With MACE-MPA-0 (machine-learned potential), we obtain for Bi₅Sb₇ (Cm, monoclinic) a lowest Γ-point phonon frequency excluding acoustic modes (imaginary reported as negative) of 43.30 1/cm.